Simulation summary

Compound, Space group, Case, Theory, Remark, Result
ion-pair production in the gas phase (e + SbHBr → SbBr⁺ + H⁻ + e), -, -, PBE0-D3(BJ)//ωB97X-D3(BJ), not checked against measurements, 0 K thermochemical threshold energy 10.11 eV
pristine W(110) compared to a-SiO2 with a surface OH density of 4.1 per nm², -, "initial uptake of HfCl4 after the inhibitor butanoic acid (100 Pa; a full layer wherever it stays), p_precursor = 10 Pa", transition-state theory on optB88-vdW//r²SCAN+rVV10 (no better than guessing on published processes), "r2SCAN+rVV10 missed its lab check on sticking probabilities; first steps on ideal surfaces, not a film's selectivity; one patch of a glass that a learned potential made; the limits are for a further step that takes 1 s or no time; the slab has a lower form; this approach missed its lab check on selectivity; uptake on SiO2 is rough; uptake on W(110) is rough", "lower estimate of log10 of the relative uptake rate, W(110) vs. SiO2, at T = 150 °C -8.2; lower estimate of log10 of the relative uptake rate, W(110) vs. SiO2, at T = 250 °C -10.1; lower estimate of log10 of the relative uptake rate, W(110) vs. SiO2, at T = 350 °C -7.5; upper bound of log_10(r_W(110)/r_SiO2), r = uptake rate, at 150 °C 0.0; upper bound of log_10(r_W(110)/r_SiO2), r = uptake rate, at 250 °C 8.2; upper bound of log_10(r_W(110)/r_SiO2), r = uptake rate, at 350 °C 7.6"
zircon-type hafnium silicate, -, antimony on the hafnium site, HSE06, a further charge may be stable; this method missed its lab check, highest stable defect charge state 1 e; lower limit of the stable charge states -1 e
"antipolar orthorhombic (Pbca) ZrO2 with La on 12.5% of the cation sites and compensating vacancies on 3.12% of the O sites, with the dopants clustered on neighbouring sites", -, "no applied stress or strain, modeled with a Zr28La4O62 cell", HSE06 on r²SCAN+rVV10 geometries, not checked against measurements, theoretical E_gap (counting any defect levels) 5.12 eV
Te-alloyed polar Pca2₁ Hf0.5Zr0.5O2 with Te on 12.5% of cation sites, -, "stress-free, single Hf14Zr14Te4O64 special quasirandom structure, collective polarization reversal through the nonpolar tetragonal intermediate", r²SCAN+rVV10, not checked against measurements; the tetragonal structure is distorted, "activation barrier for ferroelectric switching 78.1 meV per formula unit; energy of the switched state relative to the initial state, with the dopant sites unchanged 1.1 meV per formula unit; P_s = ΔP/2 along the c axis 43.9 μC/cm2"
HfCp(NMe2)3 adsorbed on amorphous SiO2 with 4.1 F per nm², -, "undissociated, 0.69 molecules/nm²", r²SCAN+rVV10, "one small patch, and a learned potential made the glass; the surface is metastable, as it has a lower form", d_min(Hf_ads-O_surf) 2.27 angstrom; d_min(N_ads-Si_surf) 1.86 angstrom; largest change in hafnium-nitrogen bond length on adsorption 0.336 angstrom; largest change in hafnium-carbon bond length on adsorption -0.082 angstrom; largest change in carbon-nitrogen bond length on adsorption 0.046 angstrom
Ge(111) with a monolayer of Cl (one on each outermost Ge atom), -, "etch step (*Ge)3GeCl + HF(g) → (*Ge)3GeF + HCl(g) (HF replacing Cl), 1.25 nm² supercell", rev-vdW-DF2//r²SCAN+rVV10, not checked against measurements, reactant adsorption energy (negative if bound) -0.13 eV; reaction energy ΔE_r (free reactants → free products) 0.38 eV; final-state energy relative to the separated reactants (products still adsorbed) 0.17 eV; desorption energy E_des of the volatile product 0.22 eV
free pair of neutral lutetium and bismuth atoms, -, in the lowest electronic state located, scalar-relativistic r²SCAN, -, excitation energy from the lowest to the next electron configuration found at 0.5 Å 0.11 eV; excitation energy from the lowest to the next electron configuration found at 0.6 Å 0.39 eV; excitation energy from the lowest to the next electron configuration found at 0.7 Å 0.85 eV; excitation energy from the lowest to the next electron configuration found at 0.8 Å 0.83 eV; excitation energy from the lowest to the next electron configuration found at 0.9 Å 0.79 eV; excitation energy from the lowest to the next electron configuration found at 1 Å 0.74 eV
pristine W(110), -, "Cl atom (in Cl2MoO; bonded to Mo, and to W of the surface) of the adsorbed product of the step MoO2Cl2 → MoOCl2* + O*, adsorbate coverage of 0.88 per nm²", PBEsol ΔSCF on r²SCAN+rVV10 geometries, "its lab check passed, but had no case like this; the product may have lower forms", chlorine 2p3/2 electron binding energy below the Fermi level after calibration against a single experimental peak 198.71 eV
tetragonal (P42/nmc) ZrO2 with Mg on 6.25% of the cation sites and compensating vacancies on 3.12% of the O sites, -, "stress-free, one quasi-random Zr30Mg2O62 cell", HSE06, not checked against measurements, minimum pseudocubic lattice parameter 5.075 angstrom; intermediate pseudocubic lattice parameter 5.079 angstrom; longest pseudocubic lattice constant 5.164 angstrom
Mn at the Σ3 (111)[1-10] symmetric tilt grain boundary (coherent twin) in fcc Cu, -, "substituting for Cu, 3.01 solute atoms per nm²", PBEsol, the solute's site lies off the boundary plane, "m_Mn, magnetic moment of the Mn solute 3.46 Bohr magnetons"
"bare Ru(0001) versus methylated amorphous SiO2 (a model of SiOCH), with 2.8 Si-CH3 and 1.4 OH per nm²", -, "initial uptake of (2,4-dimethylpentadienyl)(ethylcyclopentadienyl)ruthenium after the inhibitor acetylacetone (enol) (100 Pa; a layer with a one-molecule gap in each cell wherever it stays), precursor at 10 Pa", transition-state theory on optB88-vdW//r²SCAN+rVV10 (no better than guessing on published processes), "r2SCAN+rVV10 missed its lab check on sticking probabilities; first steps on ideal surfaces, not a film's selectivity; one patch of a glass that a learned potential made; the limits are for a further step that takes 1 s or no time; the slab may have a lower form; this approach missed its lab check on selectivity; uptake on Ru(0001) may be too high; uptake on SiOCH may be too low", "lower estimate of log10 of the relative uptake rate, Ru(0001) vs. SiOCH, at T = 150 °C 7.4; upper bound of log_10(r_Ru(0001)/r_SiOCH), r = uptake rate, at 150 °C 8.9"
diamond cubic Si, Fd-3m, "Sn on Si's site next to a vacancy of Si, charge 0, spin 1, about D3d symmetry, nucleus: Si with 3 Si at 2.35 to 2.40 Å and 1 Sn at 2.86 Å, with the most spin, mean of 6 alike", HSE06, the ground state is unsure; the isotropic part lacks core polarization, ²⁹Si A-tensor principal component of least magnitude -61.5 MHz; middle principal silicon-29 HFC value by magnitude -61.7 MHz; largest-magnitude principal value of the ²⁹Si hyperfine tensor -95.9 MHz
Ga-substituted wurtzite Al0.67Sc0.33N (8.33% cation-site substitution), -, "(0001) thin film, 0% epitaxial strain, one Al28Sc16Ga4N48 SQS supercell, lowest unconstrained path found for ferroelectric switching of 48 f.u.", LDA, not checked against measurements, activation barrier for ferroelectric switching 66.5 meV per formula unit
Si-terminated NiSi2(111) with one Ni atom 0.7 Å below the surface replaced by Ti, -, -, r²SCAN+rVV10 on rescaled rev-vdW-DF2 geometries, the same calculation in rev-vdW-DF2 missed its lab check on pure metals, substitution energy of Ti for Ni relative to solid Ti and ferromagnetic bulk Ni 1.24 eV
gas-phase reaction P(NHMe)3 → PH(NHMe)2 + HN=CH2, -, -, r²SCAN-D4//PBE0-D3(BJ), not checked against measurements, "ΔH^‡(298 K), single step 248.1 kJ/mol"